crystal & symmetry & case & functional & result \\
\hline
BiSbTe3 & P2/m & Br on Te's site, an ordered alloy, on the 1e site with 2 Sb + 4 Bi neighbours at a mean 3.23 Å & r2SCAN+rVV10 & Bader charge of the Br atom (defect charge +1) -0.63 e \\
CuAu-I GaAlAs$_{2}$ & - & substitutional bromine impurity at the arsenic site, chemically ordered alloy & r²SCAN & Bader charge of the Br atom (defect charge +2) -0.78 e; Bader charge of the Br atom (defect charge +1) -0.82 e; Bader charge of the Br atom (defect charge 0) -0.83 e \\